When OF (C2, #5) is calculated with r2SCAN+rVV10, the formation energy per atom is -0.1 eV/atom. When Mg5In2Ga (I4/mcm) is calculated with r2SCAN, the formation energy per atom is -0.1 eV/atom.